Task: estimate the r²SCAN result for BaEr2Si3O10 (P21/m).
Answer: avg. Bader vol. (Ba) 24.8 Å3, avg. Bader vol. (Er) 12.9 Å3, avg. Bader vol. (Si) 2.8 Å3 and avg. Bader vol. (O) 15.4 Å3

Q: What does r²SCAN give for Ca2Cu3Zn4Al (P-4m2)?
A: The compression modulus is 66 GPa.

Q: What does r2SCAN+U give for Ca2CoO4 (Immm)?
A: The electronic DOS at the Fermi energy is 0.24 per eV per atom.

Q: What does r²SCAN give for TaNbZn (Cmmm)?
A: The volume-normalized absorption cross section of a small nanosphere in water (400–700 nm) is 11 μm²/μm³ and the volume-normalized absorption cross section of a small nanosphere in water (700–1350 nm) is 4.5 μm²/μm³.

Q: What does r²SCAN give for Na3PaU2S6 (C2/m)?
A: The mean Bader effective charge Q_B of Na is 0.87 e, the mean Bader effective charge Q_B of Pa is 2.05 e, the mean Bader effective charge Q_B of U is 1.82 e and the mean Bader effective charge Q_B of S is -1.38 e.

Q: What does r²SCAN give for Y2Ni (Pnma)?
A: The L* is 76, the CIELAB a* is -2, the yellowness (b*) is 6 and the chroma in the CIE L*a*b* colour space is 6.

Task: estimate the r2SCAN+rVV10 result for K2ReOCl5 (potassium oxopentachlororhenate(V)) (Pnma).
Answer: mean Bader effective charge Q_B of K 0.87 e, mean Bader effective charge Q_B of Re 2.08 e, mean Bader effective charge Q_B of O -0.73 e and mean Bader effective charge Q_B of Cl -0.62 e

Q: What does r²SCAN give for Ni4Zn5 (I4/mmm)?
A: The real relative permittivity (n² − k²) at 633 nm is -4.9 and the imaginary part of the dielectric function at 633 nm is 14.

Q: What does r²SCAN give for BaMgGe (P63/mmc)?
A: The absolute value of eQV_zz/h at the magnesium nucleus is 17.2 MHz, the highest ν_NQR(Mg) is 5.17 MHz, the electric field gradient V_zz at Ge is 0.43 ×10²¹ V/m², the Ge-site field-gradient asymmetry parameter is 0.00, the absolute value of eQV_zz/h at the germanium nucleus is 2.06 MHz and the highest ν_NQR(Ge) is 0.343 MHz.

Task: estimate the r2SCAN + spin-orbit coupling result for KBiMgF6 (P-31c).
Answer: spin splitting of the valence band 0.00 meV, spin-splitting parameter α of the valence band 0.00 eV Å, spin splitting Δ_CB 0.00 meV and spin-splitting parameter α of the conduction band 0.00 eV Å

Task: estimate the r²SCAN result for CaAl2SiN4 (Pmn21).
Answer: theoretical E_gap 3.8 eV

Q: What does r²SCAN give for Ba2MgZn3In4 (P-4m2)?
A: The electric field gradient V_zz at Ba is 4.50 ×10²¹ V/m², the Ba-site field-gradient asymmetry parameter is 0.33, the absolute value of eQV_zz/h at the barium nucleus is 25.7 MHz, the highest ν_NQR(Ba) is 13.1 MHz, the electric field gradient V_zz at Mg is -0.73 ×10²¹ V/m² and the Mg-site field-gradient asymmetry parameter is 0.00.